Within transition-state theory on r2SCAN+rVV10, the etch step (*Ge)3GeBr + HF(g) → (*Ge)2GeBrF + *GeH (HF breaking the Ge-Ge back bond) on Ge(111), with one Br on each top Ge atom (1.25 nm² cell) (remark: this method missed its lab check on barriers; a higher saddle may lie on the way; other bonds change too) is found to have a common logarithm of the rate in s⁻¹ per empty site for crossing the barrier from the gas at 1 Torr and 25 °C of -38.2, a common logarithm of the rate in s⁻¹ per empty site for crossing the barrier from the gas at 1 Torr and 250 °C of -20.4, a common logarithm of the rate in s⁻¹ per empty site for crossing the barrier from the gas at 1 Torr and 600 °C of -10.8, a log10 of the rate constant in s⁻¹ for reaction from the adsorbed state at 25 °C of -32.9 and a log10 of the rate constant in s⁻¹ for reaction from the adsorbed state at 250 °C of -13.9.